Simulation summary

- Cs6UO6 (R-3): r2SCAN+rVV10 formation energy -2.21 eV per atom
- La2B5 (C2/c, monoclinic): r²SCAN formation energy -0.55 eV per atom
- Sr2FeWO6 (P-1): r2SCAN+U formation energy -2.67 eV per atom
- Ba4TeSeI2 (P2/m, monoclinic): r2SCAN+rVV10 formation energy -1.94 eV per atom
- AlGaNi2Ti2Li2 (P-4m2, tetragonal): r²SCAN formation energy -0.49 eV per atom
- SnPdLi4 (Cmcm, orthorhombic): r²SCAN formation energy -0.45 eV per atom
- Zn10Au3Ag3 (P-62m, hexagonal): r²SCAN formation energy -0.06 eV per atom
- Ti8WBi2 (C2/m): r²SCAN formation energy -0.05 eV per atom
- K2ZrI6O18 (R-3, rhombohedral): r²SCAN formation energy -0.95 eV per atom
- CrTiO4H (Pmc21, orthorhombic): r2SCAN+U formation energy -2.50 eV per atom
- C17H9F4N (P-1, triclinic): r2SCAN+rVV10 formation energy -0.24 eV per atom
- ZrTi6Sn6 (P6/mmm): r²SCAN formation energy -0.43 eV per atom
- Tl3CsCl4 (Cmmm, orthorhombic): r2SCAN+rVV10 formation energy -1.45 eV per atom
- Co3Zr2Sc2 (I213, cubic): r²SCAN formation energy -0.10 eV per atom
- In6AgSr2 (C2/m, monoclinic): r²SCAN formation energy -0.38 eV per atom
- VMgTeO6 (P-31c, trigonal): r²SCAN formation energy -2.03 eV per atom
- Li3K2I5 (C2/m, monoclinic): r2SCAN+rVV10 formation energy -1.49 eV per atom
- Au2EuCaSb2 (P3m1, trigonal): r2SCAN+rVV10 formation energy -0.95 eV per atom
- GaIn2PbBr5 (Cmc21, orthorhombic): r2SCAN+rVV10 formation energy -0.73 eV per atom
- CdSrBaSb2 (Cmc21, orthorhombic): r2SCAN+rVV10 formation energy -1.08 eV per atom
- Sc4Pd4Pt5 (I4/m): r²SCAN formation energy -1.03 eV per atom
- In4Ag3Ba2Ge (P-4m2, tetragonal): r²SCAN formation energy -0.38 eV per atom
- Zn9Cu2Zr (P6/mmm, hexagonal): r²SCAN formation energy -0.13 eV per atom
- ThRhGeH (P4/nmm): r²SCAN formation energy -0.88 eV per atom
- Pt2Mn (Cmcm, orthorhombic): r²SCAN formation energy -0.56 eV per atom
- Ni2MgY2 (Cmmm, orthorhombic): r²SCAN formation energy -0.33 eV per atom
- PbB4S7 (Pmn21, orthorhombic): r²SCAN formation energy -0.53 eV per atom
- CrK2RbCl6 (P21/c, monoclinic): r2SCAN+U+rVV10 formation energy -1.93 eV per atom
- Ca2BeN2 (I4/mmm): r²SCAN formation energy -1.15 eV per atom
- Zn4CuPt3Ba2 (P-4m2, tetragonal): r²SCAN formation energy -0.57 eV per atom
- Au2PuSi2 (I4/mmm, tetragonal): r²SCAN formation energy -0.52 eV per atom
- RhMnLi2O6 (C2, monoclinic): r²SCAN formation energy -1.48 eV per atom